Simulation summary

Crystal, System, Theory, Remark, Result
a regular O atom (as a self-trapping site) near the interface of amorphous Al2O3 on amorphous InGa3Zn2O8, "3.8 Å into the amorphous Al2O3 from interface 2, at a site bonded to 2 Al", HISS, one site in one model; the same calculation in HSE06 missed its lab check, "trap energy E_T − E_V for the +1/0 transition, with respect to the a-InGa3Zn2O8 valence band 1.51 eV"
Sn on Ga's site near the interface of amorphous HfO2 on amorphous InGa3Zn2O8, 1.2 Å into the amorphous InGa3Zn2O8 from interface 1, HISS, one site in one model; a metastable level in HSE06; the glass itself may hold the carrier; includes a wider rearrangement of the stack; the same calculation in HSE06 missed its lab check, "trap energy E_T − E_V for the 0/-1 transition, with respect to the a-InGa3Zn2O8 valence band 3.56 eV"